First-principles data

r²SCAN predicts that Bi substituting for Ca in CaMg3O4 (Cmmm) (1 in 6) has a total magnetic moment per cell of 1 μ_B and a largest local spin magnetic moment μ_spin of 0.172 μ_B.

r²SCAN+D4 predicts that a neutral Mg monovacancy (V_{Mg}) (site 1 of 2) in Mg2Zn2Se3Te (Cm) (32-atom host supercell) (remark: doubtful: the moment doesn't fit the electron count, so bands are partly filled on this k-mesh) has a total magnetic moment per cell of 1.493 μ_B and a largest local spin magnetic moment μ_spin of 0.421 μ_B.

PBEsol predicts that substitutional Ga on the Si site (Ga_{Si}) in MgSnSi2O7 (C2) (1 out of 6) has a total magnetic moment per cell of 1 μ_B and a largest local spin magnetic moment μ_spin of 0.126 μ_B.

r²SCAN predicts that substitutional Nb on the Ni site (Nb_{Ni}) in nickel orthosilicate spinel (1 out of 8) (remark: doubtful: the moment doesn't fit the electron count, so bands are partly filled on this k-mesh) has a total magnetic moment per cell of 13.12 μ_B and a largest local spin magnetic moment μ_spin of 1.652 μ_B.

MVS predicts that substitutional O on the F site (O_{F}) in PrSF (P4/nmm) (dopant: O, 25%) has a total magnetic moment per cell of 7.002 μ_B and a largest local spin magnetic moment μ_spin of 1.738 μ_B.

r²SCAN predicts that a neutral Ni vacancy in MgNiO3 (R-3) (40-atom cell) has a total magnetic moment per cell of 4 μ_B and a largest local spin magnetic moment μ_spin of 0.694 μ_B.

r²SCAN+D3(BJ)-ATM gives substitutional As on the Sn site (As_{Sn}) in antiperovskite Ca3SnO (Pm-3m) (1 out of 8) (remark: doubtful) a total magnetic moment per cell of 0.294 μ_B and a largest local spin magnetic moment μ_spin of 0.006 μ_B.

LDA predicts that substitutional Sn on the Al site (Sn_{Al}) in K2AlH5 (potassium aluminum hydride) (P4/mmm) (1 out of 4) (remark: doubtful) has a total magnetic moment per cell of 0.000 μ_B and a largest local spin magnetic moment μ_spin of 0.000 μ_B.

r²SCAN gives substitutional Ca on the In site (Ca_{In}) in InGaZnO4 (IGZO) (R3m) (1 out of 4) a total magnetic moment per cell of 1 μ_B and a largest local spin magnetic moment μ_spin of 0.076 μ_B.

r²SCAN+rVV10 predicts that Zn substituting for Ni (6-fold site) in Ni2Mo3O8 (P63mc) (1 in 4) has a total magnetic moment per cell of 6 μ_B and a largest local spin magnetic moment μ_spin of 1.653 μ_B.

PBEsol gives a neutral Pt vacancy (next to 10 Cu and 2 Ni) in Pt4Ni3Cu9 (Amm2) (32-atom cell) (remark: doubtful: two programs disagree under PBEsol) a total magnetic moment per cell of 0.817 μ_B.

r²SCAN-L predicts that substitutional Cu on the Mo site (Cu_{Mo}) in 2H-molybdenum disulfide (dopant: Cu, 25%) (remark: doubtful) has a total magnetic moment per cell of 0.128 μ_B and a largest local spin magnetic moment μ_spin of 0.034 μ_B.